Computed values

ordered RhAl0.5Ga0.5 (P2_1) by DFT-LDA (remark: doubtful: it includes the strain energy of another functional's geometry) → mixing enthalpy with respect to P213 RhAl and P213 RhGa 0.209 meV atom⁻¹